Computed values

Q: What does LC-ωPBE-D3(BJ)/SMD//B3LYP-D4 give for the aqueous cleavage of the Si-Si bond of Si(OH)3-Si(SiH3)3 (a cluster model of silicon) by HF (3 further explicit waters, etchant at 1 mol/L, associative path) (remark: this method missed its lab check)?
A: The Gibbs energy of the reactant complex relative to the separated reactants (25 °C) is 17.4 kJ/mol, the Gibbs energy of the first transition state relative to the separated reactants (Si-F forms, 25 °C) is 55.3 kJ/mol, the Gibbs energy of the first intermediate relative to the separated reactants (adduct, 25 °C) is 53.0 kJ/mol, the Gibbs energy of the second transition state relative to the separated reactants (Si-Si breaks, 25 °C) is 70.6 kJ/mol, the Gibbs energy of the second intermediate relative to the separated reactants (with the bond broken and a new group on the center, 25 °C) is 49.3 kJ/mol and the Gibbs energy of the product complex relative to the separated reactants (25 °C) is -85.4 kJ/mol.

Task: estimate the r²SCAN result for an O atom (bonded to 3 Zn; 3.63 Å from the defect) at an O vacancy (charge +2; the missing O was bonded to 2 Ga and 1 Zn; nearest metals Ga at 1.6 Å, Ga at 2.0 Å, Zn at 2.4 Å, Ga at 3.3 Å and Zn at 3.3 Å) in amorphous InGaZnO_x (In/Ga/Zn molar ratio 1/3/6) (remark: not checked against measurements; a learned potential made the glass; includes a lasting rearrangement of the glass; without the cell's charged background, about 0.2 eV higher per unit of positive charge; with the core hole its sign may differ).
Answer: initial-state O 1s binding-energy shift (relative to its element's mean in the defect-free film) -0.46 eV and initial-state O 1s binding-energy shift (relative to the same atom without the defect) 0.19 eV

Q: What does r²SCAN give for a Ga atom (bonded to 4 O at 1.80 to 1.88 Å) in a-Ga-Zn-O (cation ratio Ga:Zn = 2:1) (quenched sample no. 3, free of defects) (remark: such values missed their lab check; a learned potential made the glass)?
A: The quadrupole coupling C_Q of ⁷¹Ga is -17.3 MHz and the field-gradient asymmetry η is 0.32.

Q: What does HSE06-D3(BJ)//r²SCAN+rVV10 give for the reaction O-H* + TiCl4 → O-TiCl3* + HCl (first ligand exchange) on hydroxylated anatase TiO2(001), with 4.7 terminal OH per nm² (1.28 nm² cell) (remark: not checked against measurements)?
A: The reaction energy (from the separated reactants to the separated products, at the best site found) is -0.73 eV.